Computed values

At the MACE-MPA-0 (machine-learned potential) level, the tetragonal Ag5Cu3(1 0 0) surface (I4mm, No. 107) (7.9 Å thin film) shows a surface energy of 0.9 J/m2.
At the r2SCAN+D3(BJ)-ATM level, the rhombohedral BiCa2LaO6(11-20) surface (R-3, No. 148) (9.0 Å thin film) shows a surface energy of 1.1 J/m2.
At the GGA-PBEsol level, the (110) surface of WSnS3Se (Imm2) (5.1 Å film) shows a surface energy of 0.3 J/m2.
According to DFT-LDA, the orthorhombic CdCu2GeSe4(0 1 0) surface (Pmn21, No. 31) (13.7 Å thin film) (remark: doubtful: it includes the strain energy of another functional's geometry) has a surface energy of 0.6 J/m2.
At the DFT-LDA level, the MnP-type GeNi(0 0 1) surface (11.5 Å thin film) (remark: doubtful: it includes the strain energy of another functional's geometry) shows a surface energy of 1.8 J/m2.
According to HSE12s, the tetragonal Pd4Pt(1 1 0) surface (I4/m, No. 87) (8.7 Å thin film) (remark: doubtful: it includes the strain energy of another functional's geometry) has a surface energy of 1.5 J/m2.
According to PET-MAD-S 1.6 (machine-learned potential), the (11-20) surface of LaPdP (P63/mmc) (4.2 Å film) has a surface energy of 1.2 J/m2.
According to GGA-PBEsol, the hexagonal CrRh2(10-10) surface (P-62m, No. 189) (18.4 Å thin film) has a surface energy of 2.7 J/m2.
At the DFT-LDA level, the orthorhombic Bi2LaSb2(0 0 1) surface (Cmcm, No. 63) (9.5 Å thin film) (remark: doubtful: it includes the strain energy of another functional's geometry) shows a surface energy of 0.5 J/m2.
According to r2SCAN+D3(BJ)-ATM, the tetragonal Ag4Au4Pt(1 1 0) surface (I4/mmm, No. 139) (12.1 Å thin film) has a surface energy of 1.2 J/m2.
According to DFT-LDA, the tetragonal Ge2PdSrZn(1 0 0) surface (I-4m2, No. 119) (4.3 Å thin film) (remark: doubtful: it includes the strain energy of another functional's geometry) has a surface energy of 1.0 J/m2.
According to HSE, the tetragonal Cl4Cs2F2Ge(1 0 0) surface (I4/mmm, No. 139) (3.5 Å thin film) has a surface energy of 0.1 J/m2.